When Nb2SbAu9 [P-3m1] is calculated with MACE-MPA-0 (machine-learned potential) (remark: doubtful: it relaxed to a cell whose proportions differ from the given one's by over 8%), the elastic constant C44 is 15.63 GPa, the Hill-averaged Poisson ratio is 0.442, the v_L (polycrystal) is 3.148 km/s, the polycrystalline transverse sound velocity is 1.017 km/s and the elastic Debye temperature θ_D is 129.8 K. We ran PET-OMAD-S (machine-learned potential) on NiMgP [P4/nmm] and found that its elastic constant C44 is 58.83 GPa, its Hill-averaged Poisson ratio is 0.297, its v_L (polycrystal) is 6.156 km/s, its polycrystalline transverse sound velocity is 3.308 km/s and its elastic Debye temperature θ_D is 457.1 K. When PtRuCaSi₂ [I4̄m2] is calculated with MACE-MPA-0 (machine-learned potential), the elastic constant C44 is 53.46 GPa, the Hill-averaged Poisson ratio is 0.298, the v_L (polycrystal) is 5.111 km/s, the polycrystalline transverse sound velocity is 2.743 km/s and the elastic Debye temperature θ_D is 353.9 K. We ran PET-OMat-S (machine-learned potential) on CoInCu₂Se₄ [I4̄2m] and found that its elastic constant C44 is 29.27 GPa, its Hill-averaged Poisson ratio is 0.356, its v_L (polycrystal) is 4.145 km/s, its polycrystalline transverse sound velocity is 1.958 km/s and its elastic Debye temperature θ_D is 230.6 K.